HSE06 run on Cs₂LiEuBr₆ (Fm3̄m) finished: calculated direct gap Eg^dir = 1.40 eV
r2SCAN run on CuSn(PO₄)₂ (P2₁/m) finished: calculated direct gap Eg^dir = 1.76 eV, calculated energy gap including spin-orbit interaction = 1.72 eV